Calculated properties

compound & case & theory & remark & result \\
\hline
amorphous InGaZnO$_4$ with a low mass density of 5.53 g cm⁻³ & O atom (bonded to 1 In, 1 Ga and 1 Zn; 3.62 Å from the defect) at interstitial H (charge -1; as a hydroxyl; nearest metals In at 2.5 Å, Ga at 2.6 Å, In at 2.8 Å, In at 2.8 Å and Zn at 2.9 Å) & HSE06 on r²SCAN geometries & such values missed their lab check; a learned potential made the glass; it may ionize in a larger cell; metals trap two of the electrons, and in HSE06 such forms are almost never as stable as charge +1 & quadrupole coupling C_Q of ¹⁷O 4.50 MHz \\
a-Ga-Zn-O (cation ratio Ga:Zn = 1:1) & O atom (bonded to 1 Ga and 3 Zn; 3.49 Å from the defect) at an O vacancy holding one H (charge -1; as H on metal; the missing O was bonded to 2 Ga and 2 Zn; nearest metals Zn at 1.9 Å, Ga at 2.1 Å, Ga at 2.1 Å, Zn at 2.2 Å and Zn at 3.2 Å) & r2SCAN & such values missed their lab check; a learned potential made the glass; metals trap two of the electrons, and in HSE06 such forms are almost never as stable as charge +1 & quadrupole coupling C_Q of ¹⁷O -2.12 MHz; field-gradient asymmetry η 0.77 \\
a-In–Ga–Zn–O with cation ratio In:Ga:Zn = 2:1:3 & O atom (bonded to 1 In, 1 Ga and 2 Zn; to 2 In and 2 Zn without the defect; 2.79 Å from the defect) at an O vacancy (charge +2; the missing O was bonded to 1 In and 2 Zn; nearest metals Zn at 2.2 Å, Zn at 2.3 Å, In at 2.4 Å, Zn at 3.1 Å and In at 3.1 Å) & r2SCAN & such values missed their lab check; a learned potential made the glass & quadrupole coupling C_Q of ¹⁷O -2.64 MHz; field-gradient asymmetry η 0.34 \\
a-In–Ga–Zn–O with cation ratio In:Ga:Zn = 4:1:1 & O atom (bonded to 2 In, 1 Ga and 1 Zn at 2.00 to 2.24 Å), sample 2, generated by quenching, no defect introduced & HSE06 on r²SCAN geometries & such values missed their lab check; a learned potential made the glass & quadrupole coupling C_Q of ¹⁷O -2.01 MHz \\
a-In–Ga–Zn–O with cation ratio In:Ga:Zn = 1:3:6 & O atom (bonded to 1 In and 2 Zn; 3.29 Å from the defect) at an O vacancy (charge 0; the missing O was bonded to 1 Ga and 2 Zn; nearest metals Zn at 1.6 Å, Ga at 1.6 Å, Zn at 2.2 Å, Zn at 2.6 Å and Ga at 3.3 Å) & HSE06 on r²SCAN geometries & such values missed their lab check; a learned potential made the glass & quadrupole coupling C_Q of ¹⁷O 4.74 MHz \\
a-In–Ga–Zn–O with cation ratio In:Ga:Zn = 4:2:3 & O atom (bonded to 2 In and 2 Zn; 3.82 Å from the defect) at interstitial H (charge +1; as a hydroxyl; nearest metals Zn at 2.4 Å, In at 2.5 Å, Zn at 2.5 Å, In at 2.6 Å and In at 2.6 Å) & LAK on r²SCAN geometries & such values missed their lab check; a learned potential made the glass & quadrupole coupling C_Q of ¹⁷O 2.19 MHz \\
a-In–Ga–Zn–O with cation ratio In:Ga:Zn = 1:1:2 & O atom (bonded to 2 Ga and 1 Zn; 3.34 Å from the defect) at an O vacancy holding one H (charge +1; as H on metal; the missing O was bonded to 1 In, 1 Ga and 2 Zn; nearest metals Zn at 1.9 Å, Zn at 1.9 Å, In at 2.3 Å, Ga at 2.9 Å and Ga at 3.6 Å) & HSE06 on r²SCAN geometries & such values missed their lab check; a learned potential made the glass & quadrupole coupling C_Q of ¹⁷O 5.93 MHz \\
a-In–Ga–Zn–O with cation ratio In:Ga:Zn = 5:1:6 & O atom (bonded to 4 In at 1.99 to 2.24 Å), sample 3, generated by quenching, no defect introduced & LAK on r²SCAN geometries & such values missed their lab check; a learned potential made the glass & quadrupole coupling C_Q of ¹⁷O -2.37 MHz \\
a-In–Ga–Zn–O with cation ratio In:Ga:Zn = 5:1:3 & O atom (bonded to 1 In and 2 Zn; 3.34 Å from the defect) at an O vacancy holding one H (charge -1; as H on metal; the missing O was bonded to 1 Ga and 2 Zn; nearest metals In at 1.6 Å, In at 1.8 Å, Zn at 1.9 Å, Zn at 3.5 Å and In at 3.6 Å) & HSE06 on r²SCAN geometries & such values missed their lab check; a learned potential made the glass; it may ionize in a larger cell; metals trap two of the electrons, and in HSE06 such forms are almost never as stable as charge +1 & quadrupole coupling C_Q of ¹⁷O 2.80 MHz \\
a-In-Ga-O (cation ratio In:Ga = 1:1) & O atom (bonded to 4 In; 2.77 Å from the defect) at an O vacancy holding two H (charge +2; as one H on metal and a hydroxyl; the missing O was bonded to 1 In and 2 Ga; nearest metals Ga at 1.6 Å, In at 2.1 Å, Ga at 2.7 Å, Ga at 3.0 Å and In at 3.2 Å) & HSE06 on r²SCAN geometries & such values missed their lab check; a learned potential made the glass; the sign means little, as η is near 1 & quadrupole coupling C_Q of ¹⁷O 2.17 MHz \\
amorphous In-Zn oxide (In:Zn = 5:1) & O atom (bonded to 4 In; to 3 In without the defect; 2.99 Å from the defect) at interstitial H (charge -1; as a hydroxyl; nearest metals In at 2.4 Å, In at 2.6 Å, In at 2.6 Å, In at 2.9 Å and In at 3.0 Å) & LAK on r²SCAN geometries & such values missed their lab check; a learned potential made the glass; it may ionize in a larger cell; metals trap two of the electrons, and in HSE06 such forms are almost never as stable as charge +1; includes a lasting rearrangement of the glass & quadrupole coupling C_Q of ¹⁷O 2.84 MHz \\
a-In–Ga–Zn–O with cation ratio In:Ga:Zn = 2:1:1 & O atom (bonded to 3 In and 1 Zn; 3.16 Å from the defect) at an O vacancy (charge 0; the missing O was bonded to 1 Ga and 2 Zn; nearest metals Ga at 1.6 Å, Zn at 1.6 Å, Zn at 2.8 Å, Zn at 3.0 Å and Zn at 3.3 Å) & HSE06 on r²SCAN geometries & such values missed their lab check; a learned potential made the glass & quadrupole coupling C_Q of ¹⁷O 4.25 MHz \\